[CCSD(T)//ωB97X-D3(BJ)] Cl atom elimination from HfCl3(OSiH3) upon gas-phase electron capture to leave the HfCl2(OSiH3)⁻ anion (remark: not checked against measurements): thermochemical threshold energy at 0 K = 3.97 eV
[B2GP-PLYP-D3(BJ)//ωB97X-D3(BJ)] gas-phase electron-impact dissociative ionization ZrF(OH) + e⁻ → F⁺ + Zr(OH) + 2e⁻ (remark: not checked against measurements; a ground state's spin is unsure; spin-contaminated): thermochemical threshold energy at 0 K = 24.05 eV
[PBE0-D3(BJ)//ωB97X-D3(BJ)] gas-phase dissociative ionization e⁻ + Mo(O)EtCl → MoEtCl⁺ + O + 2 e⁻ (remark: not checked against measurements; a ground state's spin is unsure): thermochemical threshold energy at 0 K = 13.63 eV
[ωB97M-V//ωB97X-D3(BJ)] the gas-phase ion-pair formation e⁻ + BMeCl → BMe⁺ + Cl⁻ + e⁻ (remark: not checked against measurements): thermochemical threshold energy at 0 K = 9.20 eV